First-principles data

clean (101)-oriented anatase-type TiO2 surface, surface O atom (bonded to 2 Ti, and to Hf of the adsorbate; level with the adsorbate-free surface's top heavy atom; one of 2 alike) beside the adsorbed product of the step Hf(NMe2)4 → Hf(NMe2)3* + NMe2*, θ = 0.86 nm⁻²; r2SCAN+rVV10 (remark: the product may have lower forms); shortest O–Ti bond length: 1.88 Å; longest O–Ti bond: 2.06 Å; O–Hf bond length to the adsorbate: 2.12 Å
fully oxygen-covered TiN(111), with the O adatoms extending the N sublattice and a third of them carrying H, O atom (bonded to 3 Ti of the surface) of adsorbed atomic O, θ = 1.08 nm⁻²; r2SCAN+rVV10 (remark: an idealized termination; a bond of the surface opens); shortest O–Ti bond length to the surface: 1.82 Å; largest O(adsorbate)–Ti(surface) bond distance: 2.04 Å; Δz above the uppermost heavy atom of the adsorbate-free surface: 0.0 Å